Computed values

crystal  space group  system  method  remark  result
GaInNSb  Pmn21  -  GAM  -  electronic density of states near the Fermi level (within about 0.2 eV) 0.158 states/eV per atom
CHf4N3  P-3m1  (10-10) surface plane, film thickness 8.2 Å  HSE06  doubtful: it includes the strain energy of another functional's geometry  E_surf 2.44 J/m^2
Cu5Sn  F-43m  -  r²SCAN  -  lattice constant a 6.850 Å
Bi5SbSe3Te6  Cm  two-dimensional (2D) nanosheet, 2-layer  SCAN+rVV10  doubtful  EA 4.89 eV
SrPdSn3  I4mm  Zr substituting for Sr, 1 in 5  r²SCAN  -  electronic density of states near the Fermi level (within about 0.4 eV) 0.359 states/eV per atom
Ga2S2Te  I41md  -  CAM-B3LYP  -  computed band gap 5.91 eV
Al2AsInSb2  Imm2  (010) surface plane, film thickness 12.9 Å  r2SCAN+SOC  doubtful: it includes the strain energy of another functional's geometry  E_surf 0.62 J/m^2
Mn4Si2Y  Cmmm  neutral native yttrium interstitial (Y_i), supercell size: 28 atoms  HSE06  -  electronic density of states near the Fermi level (within about 0.4 eV) 0.384 states/eV per atom
Al2CaZn2  I4/mmm  (100) surface plane, film thickness 6.1 Å  PBEsol  -  computed band gap 0.00 eV
ordered InSe0.75S0.25  P2/m  two-dimensional (2D) nanosheet, 2-layer  HSE06+D3  -  computed direct band gap 1.987 eV; harmonic average of the effective mass of holes over crystal directions 5.047 m0
ordered Cs0.25Rb0.25K0.5Cl  P2/m  neutral cesium vacancy defect (VCs), 32-atom simulation cell, with respect to the elemental phases  PBEsol  -  formation energy E_f 5.20 eV
BrCsO3  R3m  substitutional selenium on the bromine site (SeBr), 1/9 substitution  PBEsol  -  total magnetic moment per cell 1 μB; largest atomic spin magnetic moment 0.190 μB